Computed values

[r2SCAN meta-GGA] orthorhombic Y5Si3 in Fmmm, Ge substituting for Si (10-fold site), 1 out of 12: lattice parameter a = 10.72 Å, lattice parameter b = 10.72 Å, volume change per atom = 0.331 %
[SCAN+rVV10] monoclinic Al4Y4O11 in Pm: calculated width of the largest electronic gap close to E_F = 2.539 eV, calculated HOMO-LUMO gap = 2.288 eV